Computed values

SOGGA11 gives a neutral Pd monovacancy (site 1 of 4) in tetragonal ZrPd9Sb2 (P4/mmm) (24 atoms per supercell) a density of states within about 0.4 eV of the Fermi level of 0.502 states/eV per atom.
PBEsol+DMFT gives a (100) slab of tetragonal HfCo4As2 (P42/mnm) (7.0-Å-thick slab) a calculated band gap of 0.00 eV.
PBEsol predicts that a (010) film of MgSc3Zn (about 10 Å thick ({001} on the underlying tetragonal axes), with Y for the outermost Sc) has a work function of 3.21 eV.
r2SCAN+rVV10 predicts that a neutral In monovacancy in monoclinic InAl5Sb6 (Pm) (pure-element reservoirs, 48-atom supercell) (remark: doubtful: it includes the strain energy of another functional's geometry) has a defect formation energy of 2.79 eV.